Computed values

When B2 NiAl in Pm-3m, #221 (+2% strain along the [111] axis, no transverse cell relaxation) is calculated with DFT-PBEsol, the lowest optical phonon frequency at Γ (imaginary shown as negative) is 274.0 cm^-1.
When Sc2GaAlO6 in P-6m2 is calculated with DFT-PBEsol, the lowest optical phonon frequency at Γ (imaginary shown as negative) is 123.3 cm^-1.
We ran PET-OMat-S (machine-learned potential) on trigonal IrCo2Ag in P3m1, #156 and found that its lowest optical phonon frequency at Γ (imaginary shown as negative) is 54.20 cm^-1.
When orthorhombic ordered W0.5Mo0.5Se2 in Pmmn, #59 (under uniaxial strain of -0.5% in the [010] direction) is calculated with PBE+D3(BJ), the lowest optical phonon frequency at Γ (imaginary shown as negative) is 28.96 cm^-1.
We ran DFT-PBE on monoclinic PbMgZnN2 in P2/c, #13 and found that its lowest optical phonon frequency at Γ (imaginary shown as negative) is -106.9 cm^-1.
We ran rigid-ion Morse (force field) on TiSiO4 in Pmma and found that its lowest optical phonon frequency at Γ (imaginary shown as negative) is -56.82 cm^-1.
We ran DFT (LDA) on rhombohedral ordered Ba0.5Sr0.5HfO3 in R3m, #160 and found that its lowest optical phonon frequency at Γ (imaginary shown as negative) is -146.1 cm^-1.
When rhombohedral InAu3O2 in R-3m, #166 is calculated with SevenNet-0 (machine-learned potential) (remark: doubtful: it relaxed to a cell whose proportions differ from the given one's by over 8%), the lowest optical phonon frequency at Γ (imaginary shown as negative) is -40.84 cm^-1.
We ran DFT-PBEsol on hcp Pd ((10-10)-plane biaxial strain: +2%) and found that its lowest optical phonon frequency at Γ (imaginary shown as negative) is 50.16 cm^-1.
When trigonal ordered Mg0.5Cd0.5Se in P3m1, #156 (lattice fixed to that of MgCdS2) is calculated with DFT (LDA), the lowest optical phonon frequency at Γ (imaginary shown as negative) is -25.29 cm^-1.
When a free-standing 2D crystal of MoSe2 is calculated with PET-MAD-S 1.6 (machine-learned potential), the lowest optical phonon frequency at Γ (imaginary shown as negative) is 156.5 cm^-1.
We ran rigid-ion Morse (force field) on orthorhombic perovskite BaTiO3 ((100)-plane biaxial strain: -1.2%) (remark: doubtful) and found that its lowest optical phonon frequency at Γ (imaginary shown as negative) is 194.0 cm^-1.
When orthorhombic Al4P2BiSb in Pmm2, #25 (under uniaxial strain of -2.4% in the [010] direction) is calculated with DFT-PBEsol, the lowest optical phonon frequency at Γ (imaginary shown as negative) is 40.20 cm^-1.
We ran DFT-PBEsol on rhombohedral LaLuCO in R3m, #160 (+3% strain along the [0001] axis, no transverse cell relaxation) and found that its lowest optical phonon frequency at Γ (imaginary shown as negative) is 76.17 cm^-1.
When rhombohedral ordered HgS0.6Se0.4 in R3m, #160 is calculated with PET-MAD-S 1.6+D3(BJ) (machine-learned potential), the lowest optical phonon frequency at Γ (imaginary shown as negative) is 16.06 cm^-1.
We ran PET-MAD-S 1.6 (machine-learned potential) on rhombohedral CdRuP2 in R3m, #160 and found that its lowest optical phonon frequency at Γ (imaginary shown as negative) is 64.43 cm^-1.